Calculated properties

* cyclo[CH(O)CHCHCHCH]* → C5H5* + O* on the Ru(0001) surface: rev-vdW-DF2 (remark: not checked against measurements) ΔrE for separately adsorbed species -1.49 eV
* the reaction MoH2Cp2* + H* → MoHCp2* + H2* on Mo(321): RPBE//rev-vdW-DF2 (remark: this method puts whole depositions too far uphill) ΔrE for separately adsorbed species 0.27 eV
* amorphous SiO2 with 4.1 OH per nm², reaction O-H* + HfI4 → O-HfI3* + HI at a full inhibitor layer of butylphosphonic acid (bound by BuPO3H2 + OH* → PC4H10O3* + H2O; 3.4 per nm²), less one molecule per cell,, 1.45 nm² cell: optB88-vdW//r2SCAN+rVV10 (remark: not checked against measurements; one patch of a glass that a learned potential made; the slab has a lower form) reaction energy with the products still adsorbed, referenced to the separated reactants -0.81 eV